With r2SCAN+rVV10, we obtain for NbSr₂O₄ in Pbam a formation enthalpy of -3.04 eV/atom.
Calculations on MgTe in Fm-3m with r2SCAN+rVV10 yield a formation enthalpy of -0.99 eV/atom. As measured, MgTe (wurtzite, P63mc) has a formation enthalpy of -209.3 kJ/mol (298 K).
Calculations on TlRbTe₃ in Imm2 with r2SCAN yield a formation enthalpy of -0.54 eV/atom.
Calculations on Nb₃CP₂ in P6₃/mmc with r2SCAN+rVV10 yield a formation enthalpy of -1.01 eV/atom.